Simulation summary

AlCl3/fluorinated rutile-SnO2(110) (F_t 4.7 nm⁻², F_br 4.7 nm⁻²), coverage 0.78 per nm², reacted: split into AlFCl2 (with F from the surface, on F) and Cl (on Sn), 1 Al-Cl bond opened; RPBE-D3//r²SCAN+rVV10 (remark: not checked against measurements; depends on the slab's thickness; counts from the monomer, though the vapour can be largely dimers; other products may be lower); adsorption energy with surface reaction, referenced to the gas-phase molecule (exothermic negative): -1.45 eV